DFT results

formula & case & functional & remark & energy difference ΔE from the initial state, evaluated at s = 0.09 Å [meV per 4-atom cell] & energy difference ΔE from the initial state, evaluated at s = 0.22 Å [meV per 4-atom cell] & energy difference ΔE from the initial state, evaluated at s = 0.32 Å [meV per 4-atom cell] & energy difference ΔE from the initial state, evaluated at s = 0.42 Å [meV per 4-atom cell] & energy difference ΔE from the initial state, evaluated at s = 0.56 Å [meV per 4-atom cell] \\
\hline
SnS-type SiGeSeTe monolayer with an upper Si–Te sublayer and a lower Ge–Se sublayer & coherent polarization switching at fixed lattice, s = path length over all atoms & r2SCAN+rVV10 & not checked against measurements; the gap closes away from the polar form, so it's sensitive to the k-mesh & 10.7 & 70.1 & 126.5 & 166.4 & 186.3 \\